## trigonal HfSSe (space group P3m1, #156), two-dimensional (2D) nanosheet, 4 layers
PBE0@PBE results
remark: doubtful
electron affinity (EA): 4.43 eV

## cubic indium mononitride (space group F-43m, #216), (110) face, 10.6 Å film
HSE06 results
electron affinity (EA): 4.76 eV
experimental value: InN (P63mc): electron affinity = 5.8 eV (approximate)

## 4H-gallium monoselenide, two-dimensional (2D) nanosheet, 2 layers
LDA results
electron affinity (EA): 4.16 eV
experimental value: GaSe (phase not stated): electron affinity = 3.35 eV

## monoclinic ordered Hf0.5Ti0.5O2 (space group P2/c, #13), (001) face, 10.2 Å film
PBEsol results
electron affinity (EA): 4.08 eV